| crystal | space group | system | theory | remark | result |
|---|---|---|---|---|---|
| a-InGaZnO4 (cooling rate 270 K/ps) | - | O vacancy holding one H (charge 0; as H on metal; the missing O was bonded to 2 In and 2 Zn; nearest metals Zn at 1.7 Å, Zn at 1.7 Å, In at 2.7 Å, Ga at 3.0 Å and In at 3.2 Å) | LAK on r2SCAN geometries | not checked against measurements; a learned potential made the glass; the structure isn't a minimum in HSE06; it may ionize in a larger cell; this form is never the stable one in HSE06 | overall ESR hyperfine broadening from In, Ga and H nuclei (standard deviation σ) 613.6 mT; standard deviation σ of the entire In, Ga and H hyperfine pattern in ESR after removing the nucleus with the largest contribution 13.8 mT; spin delocalization (participation ratio, fraction of the ~170-atom cell) 0.033 |
| ferroelectric LiTaO3 | R3c, No. 161 | sulfur dopant on an oxygen site (S(O)), under the most favourable growth conditions for the dopant, Δμ_S = 0 eV and Δμ_O = -2.83 eV relative to the elemental phases | r2SCAN with HSE06 band edges | not checked against measurements | defect formation energy at the valence band maximum (q = +4) -7.78 eV; defect formation energy at the valence band maximum (q = +3) -4.90 eV; defect formation energy at the valence band maximum (q = +2) -3.36 eV; defect formation energy at the valence band maximum (q = +1) -0.48 eV; defect formation energy at the valence band maximum (q = 0) 1.82 eV; defect formation energy E^f for a mid-gap Fermi level 1.82 eV |
| amorphous SiO2 with 4.1 OH/nm² | - | reaction O-H* + Hf(NMe2)4 → O-Hf(NMe2)3* + HNMe2 (Hf(NMe2)4 = tetrakis(dimethylamido)hafnium) at a full inhibitor layer of dichlorodimethylsilane (bound by SiMe2Cl2 + H* → SiC2H6Cl* + HCl; 2.8 per nm²), 1.45 nm² surface unit cell, gas-phase pressure of 10 Pa | transition-state theory on ωB97M-V//r2SCAN+rVV10 | not checked against measurements; from a constrained structure, not a true saddle; one patch of a glass that a learned potential made; the slab has a lower form; with estimated vibrations | log10 of net reaction events per site per second at 150 °C, disregarding competing reactions 1.9; log10 of net reaction events per site per second at 250 °C, disregarding competing reactions 0.5; log10 of net reaction events per site per second at 350 °C, disregarding competing reactions -0.4 |
| NiCl2(PH3) → NiCl2 + PH3 (gas phase) | - | - | B2GP-PLYP-D3(BJ)//ωB97X-D3(BJ) | not checked against measurements | bond cleavage energy at 0 K 0.86 eV |
| Si4O5N2 on (001)-oriented Si | - | Si atom (bonded to 2 O at 1.64 to 1.66 Å and 2 Si at 2.42 to 2.45 Å; 0.7 Å from the defect's centre; at the interface) at a Si vacancy (charge -2; 0.6 Å into the Si from the interface) in a stack | r2SCAN ΔSCF on HSE06 geometries | atoms' shifts narrowly missed their lab check; one small model of the interface; atoms move off their sites; the frozen core made Si's shifts 12% too large in test molecules | Si 2p core-level shift relative to the same atom in the defect-free structure 1.14 eV |
| orthorhombic Ta3N5 | - | sodium dopant on a tantalum site (Na(Ta)), 4c site, 6-fold coordinated by nitrogen, average site–N distance 2.08 Å | r2SCAN with HSE06 band edges | a charge may not be stable | (0/4-) thermodynamic transition level above the valence band edge 1.12 eV; (0/4-) thermodynamic transition level below the conduction band edge 1.15 eV |
| a free-standing (110) film of 4 cation layers cut from cubic (fluorite, Fm-3m) CeO2 | - | bare | r2SCAN+rVV10 | not checked against measurements | average bond length in cation layer 1 from the surface (averaged over both surfaces) 2.270 Å; average bond length in cation layer 2 from the surface (averaged over both surfaces) 2.345 Å |
| Ti-alloyed polar Pca2₁ ZrO2 with Ti on 6.25% of cation sites | - | (001) film, +2% biaxial strain, Zr30Ti2O64 SQS cell, homogeneous polarization switching with polar and spacer layers interchanged | r2SCAN+rVV10 | - | volume per cation at the transition state 34.77 Å3; calculated electronic band gap (at the transition state) 3.53 eV |
| stepped silicon (001)-(2×1) surface, rebonded SB edge structure, all other surface sites capped by Cl | - | reaction CH3* + H* → CH4(g) (recombinative desorption) at two neighbouring rebonded atoms at a step's foot (Ge-CH3 and Ge-H), in-plane supercell area 4.73 nm² | r2SCAN+rVV10 | - | d(C–H) at the TS (bond formed) 1.42 Å; R(Ge-C) in the transition-state geometry, bond broken 2.22 Å; R(Ge-H) in the transition-state geometry, bond broken 1.91 Å; lower-bound estimate of the transition structure's imaginary frequency 1267 1/cm |
| the gas-phase dissociation Cu(acac)(OH2) → Cu(OH2) + acac | - | acac: acetylacetonato | r2SCAN-D4//ωB97X-D3(BJ) | not checked against measurements | bond cleavage energy at 0 K 3.94 eV |
| gaseous MoO2(NMe2)2 | - | name: bis(dimethylamido)dioxomolybdenum | r2SCAN-D4//ωB97X-D3(BJ) | not checked against measurements | first vertical ionization energy 7.84 eV; adiabatic ionization potential 7.65 eV; adiabatic electron affinity EA_ad 0.80 eV; anion vertical electron detachment energy (VEDE) 1.48 eV |
| bare W(110) | - | O atom (bonded to C and Hf, and to W of the surface; one of 3 alike) of intact adsorbed Hf(OMe)4, coverage 0.88 per nm² | r2SCAN on r2SCAN+rVV10 geometries | - | ground-state q_Bader(O) -1.23 e; Bader charge on core-ionised O, counting the hole's positive charge -0.76 e; adsorbate's uptake of Bader electrons in response to core ionisation (overstates the charge transfer) 0.56; max–min spread in initial-state O 1s chemical shifts among like atoms 0.18 eV |
| orthorhombic TiSi2 | Fddd, No. 70 | C54 structure, axes b < a < c, in biaxial tension in (100), equal strains in the plane, free along its normal | r²SCAN | not checked against measurements; approximate; only a few wavevectors were tested | true stress at the onset of the first instability (elastic) 23.8 GPa; biaxial engineering strain at first instability 8.3 % |
| aqueous SiH2F-GeH3 + HF reaction (Si–Ge cleavage, SiGe cluster model) | - | 3 additional explicit water molecules, 1 M etchant, associative mechanism | ωB97M-V/SMD//B3LYP-D4 | this method missed its lab check | Gibbs free energy change from the separated reactants to the product complex at 25 °C -78.9 kJ mol⁻¹ |
| tetragonal Pd3As | I-4, No. 82 | structure optimized with r2SCAN | LAK + Boltzmann transport with a constant mean free path | the same calculation in r2SCAN missed its lab check; the mean Hall coefficient's sign depends on the scattering that is assumed; so anisotropic that a polycrystal's value can lie far from the mean | ordinary low-field Hall coefficient R_H for B ∥ a at 295 K (negative for electrons) 0.599 ×10⁻¹⁰ m³/C; low-field ordinary Hall coefficient R_H at 295 K for B ∥ c -6.13 ×10⁻¹⁰ m³/C; directional mean of the ordinary Hall coefficient for ω_cτ ≪ 1 at 295 K (R_H < 0 for electrons) -1.64 ×10⁻¹⁰ m³/C |
| c-Si | - | germanium–sulfur complex (Ge(Si)–S(Si)), charge state 0 | r²SCAN | such values missed their lab check; one k-point can split like atoms by about 0.3 eV; the frozen core may make Si's shifts 10 to 20% too large | initial-state contribution to the Si 2p XPS binding-energy shift from the pristine crystal, averaged over 3 atoms 3.0 Å from the defect centre 0.08 eV; silicon 2p initial-state chemical shift in binding energy, referenced to the perfect lattice and averaged over the 2 atoms in the lower-valued of 2 distinct sets lying 3.1 Å from the centre of the defect 0.70 eV; Si 2p BE(defective) − BE(pristine), initial state only, single atom, higher-valued of 2 kinds of site at 3.1 Å from the defect centre 0.80 eV; initial-state contribution to the Si 2p XPS binding-energy shift from the pristine crystal, averaged over 5 atoms 4.0 Å from the defect centre 0.14 eV; initial-state contribution to the Si 2p XPS binding-energy shift from the pristine crystal, averaged over 3 atoms 4.8 Å from the defect centre -0.01 eV; Si 2p E_B(defective) − E_B(pristine) in the initial-state picture for an atom 4.9 Å from the defect centre 0.10 eV |